Computed values

- Ge3Si3N8 (P-6), -3% uniaxial strain along [11-20]: DFT (PBEsol) lattice constant c 3.006 Å, density 4.379 g/cm³, mean distance to the nearest neighbour 1.758 Å, shortest distance from N to its first shell of neighbours 1.722 Å, longest distance from N to its first shell of neighbours 1.853 Å, mean transverse strain 0.866 %